Computed values

Task: estimate the r2SCAN on HSE06 geometries result for a substitutional oxygen atom (O_C) in diamond (carbon) (charge +1, spin 1/2, about C3v symmetry, nucleus: C with 4 C at 1.54 to 1.55 Å, 2.52 Å from the atom with the most spin, mean of 6 alike) (remark: in a test radical the isotropic part was over 25% off the all-electron value).
Answer: carbon-13 contact hyperfine coupling 11.4 MHz and axial component b of the carbon-13 hyperfine tensor (A∥ = a + 2b) 1.39 MHz